r2SCAN with HSE06's shift gives amorphous Ti65Al35 oxide (remark: a learned potential made the glass) a calculated Tauc gap of 4.170 eV and a n at 633 nm of 2.166.

r2SCAN+rVV10 predicts that amorphous C₃₄Si₃₀N₁₉H₁₇ (2.119 g/cc) (remark: a learned potential made the glass; this method failed its lab check; its conductivities tend to be low) has a thermal conductivity at 300 K from Allen-Feldman theory of 0.822 W/(m K) and a thermal diffusivity (300 K) of 0.472 mm²/s.

r2SCAN+rVV10 gives amorphous (In₂O₃)₀.₃₅₁(SiO₂)₀.₃₇₈(WO₃)₀.₂₇ (remark: a learned potential made the glass) a mass density of 5.60 g/cc.

r2SCAN predicts that amorphous Ge22Sb13S44Se21 (remark: a learned potential made the glass) has a total dielectric constant (electronic + ionic) of 9.321.

r2SCAN+rVV10 predicts that amorphous Ge₁₆Te₉Se₇₅ (remark: a learned potential made the glass) has a constant-volume specific heat (harmonic approximation, 100 K) of 0.214 J g⁻¹ K⁻¹, a constant-volume specific heat (harmonic approximation, 150 K) of 0.253 J g⁻¹ K⁻¹, a constant-volume specific heat (harmonic approximation, 200 K) of 0.272 J g⁻¹ K⁻¹, a constant-volume specific heat (harmonic approximation, 250 K) of 0.282 J g⁻¹ K⁻¹, a constant-volume specific heat (harmonic approximation, 300 K) of 0.288 J g⁻¹ K⁻¹ and a constant-volume specific heat (harmonic approximation, 400 K) of 0.294 J g⁻¹ K⁻¹.

r2SCAN+rVV10 predicts that amorphous (Ta₂O₅)₀.₄₁₈(ZrO₂)₀.₅₈₂ (remark: a learned potential made the glass) has a mass density of 6.828 g/cc, a Young's modulus of elasticity of 105.956 GPa, a mean number of nearest neighbours around a cation of 5.951, a mean bond length of 2.036 Å and a formation energy relative to the pure elements of -3.253 eV per atom.

r2SCAN+rVV10 gives amorphous (TiO₂)₀.₈₃₇(Ta₂O₅)₀.₁₂₂(Lu₂O₃)₀.₀₄₁ (remark: a learned potential made the glass) a mean Born effective charge (BEC) on lutetium atoms of 4.06 e, a mean Born effective charge (BEC) on oxygen atoms of -2.63 e, a mean Born effective charge (BEC) on tantalum atoms of 6.56 e and a mean Born effective charge (BEC) on titanium atoms of 5.18 e.

r2SCAN+rVV10 gives amorphous As₅₀Sb₁₄Se₃₆ (remark: a learned potential made the glass; this method failed its lab check; its conductivities tend to be low) an Allen–Feldman κ at 100 K of 0.132 W/(m K), an Allen–Feldman κ at 150 K of 0.139 W/(m K), an Allen–Feldman κ at 200 K of 0.143 W/(m K), an Allen–Feldman κ at 250 K of 0.144 W/(m K), an Allen–Feldman κ at 400 K of 0.146 W/(m K) and an Allen–Feldman κ at 500 K of 0.146 W/(m K).